Compound; Space group; System; Method; Remark; Result
Hf2Si2O5N2 glass; -; reaction Hf-N + H2O → Hf-OH + H-N of one molecule with one Hf-N bond, at one 2.12 Å bond picked as typical, with the attacked Hf bonded to 3 O and 2 N, and the leaving N to 1 Si and 2 Hf at angles of 99° and 135° to the bond; transition-state theory on r²SCAN+rVV10; "not checked against measurements; a learned potential made the glass; the attacked bond doesn't fully break; no tunnelling or back reaction"; "log10 prefactor (s⁻¹, incl. ZPE term, 25 °C) 15.0; log10 prefactor (s⁻¹, incl. ZPE term, 400 °C) 14.1; log10 prefactor (s⁻¹, incl. ZPE term, 900 °C) 13.9"
pristine (001) facet of monoclinic-phase WO3; -; ordered monolayer of the phosphonic acid C12H24F3O3P (R-PO(OH)2 → RPO3H* + H*, R = 12,12,12-trifluorododecyl, H* on a surface anion), 1.84 molecules per nm², 1 per cell; BEEF-vdW on rev-vdW-DF2 geometries; "this kind of calculation missed its lab check; such changes were mostly too negative; protons moved, so the layer isn't quite the equation's product"; Φ_coated − Φ_uncoated (step in E_vac at zero band bending) -0.97 eV
reaction IrCp(CO)2(g) + Al(CH3)3(g) + H2(g) → IrAl(s) + CpH(g) + 1/3 C2H2(g) + 2 CO(g) + 7/3 CH4(g); -; -; r²SCAN+rVV10//rev-vdW-DF2; this method missed its lab check, putting depositions too far uphill; "reaction energy from total electronic energies -1.30 eV; Gibbs free energy change at 200 °C for gaseous reactants and products each at 1 bar -2.73 eV; Gibbs free energy change at 300 °C for gaseous reactants and products each at 1 bar -3.03 eV; Gibbs free energy change at 400 °C for gaseous reactants and products each at 1 bar -3.32 eV"
surface-bound IrH(PF3)4 on IrSi (011) in the b < a < c axis setting, Si-terminated; -; -; optB88-vdW//rev-vdW-DF2; the same calculation in rev-vdW-DF2 missed its lab check on binding energies; "adsorption free energy in the harmonic approximation at 200 °C and 10 Pa 0.35 eV; adsorption free energy in the harmonic approximation at 300 °C and 10 Pa 0.66 eV; adsorption free energy in the harmonic approximation at 400 °C and 10 Pa 0.96 eV"
initially bare RuO2(110) with 7.7 O per nm² removed and 2 Cl put in place of each; -; 1.18 nm² cell; r²SCAN+rVV10; "a rebuilt layer, which a real surface needn't reach; from a provisional projection; its electronic state is in doubt"; "average Ru-O back-bond ICOHP before surface modification (bonds that stay intact, surface Ru that receives 2 added Cl) -3.93 eV; mean ICOHP of remaining ruthenium–oxygen back bonds after the modification at surface Ru attached to 2 added Cl -4.17 eV"
polar dissociation of an isolated AlH3(C2H4) molecule to AlH2(C2H4)⁺ and H⁻ by electron impact; -; -; ωB97M-V//ωB97X-D3(BJ); not checked against measurements; thermochemical threshold at 0 K 8.85 eV
bare Ru(0001) slab; -; "reaction RuO4 → RuO3* + O* at a full inhibitor layer of 3-hexyne (bound by hexyne → C6H9* + ½ H2; 3.2 per nm²), 1.57 nm² cell, gas at 10 Pa"; transition-state theory on r²SCAN+rVV10; "not checked against measurements; from a constrained structure, not a true saddle; the adsorbed precursor is ionized, so this holds only at about one per cell; the top may be a constrained point on the way into the layer; with estimated vibrations"; "lg(r_net / s⁻¹) per site, competing pathways excluded, T = 150 °C 4.3; lg(r_net / s⁻¹) per site, competing pathways excluded, T = 250 °C 4.3; lg(r_net / s⁻¹) per site, competing pathways excluded, T = 350 °C 4.2"
diamond (C); -; substitutional barium (Ba_{C}); DD-RSH-CAM; not converged with the cell's size; PL FWHM (300 K, electron capture, initial charge +1) 0.38 eV
Mo; Im-3m; in tension along [210], other stresses relaxed; r²SCAN; not checked against measurements; ε_eng at peak tensile stress 13.4 %
3-atom tantalum nucleus on the clean monoclinic HfO2(-111) surface; -; lowest form found, unreacted with the surface; PBEsol; "the same calculation in r2SCAN+rVV10 missed its lab check; rests on an intact structure that is metastable against reacting with the surface"; "energy gain per atom on clustering of isolated adatoms (positive if clustering is favourable) 2.22 eV; ΔE for detaching one adatom to infinite separation on the surface 3.96 eV"
free-standing monolayer 1H-MoS2 with two S vacancies, one in each face and as close as they can be, at 6% biaxial tension; -; in a periodic sheet of 79 atoms; r²SCAN+rVV10; -; "highest occupied level relative to vacuum -5.77 eV; lowest unoccupied level relative to vacuum -5.45 eV"
AlH* dissociation to Al* and H* on Al-terminated Al3Ti(110); -; -; RPBE//rev-vdW-DF2; -; reaction barrier measured from the adsorbed reactant 0.63 eV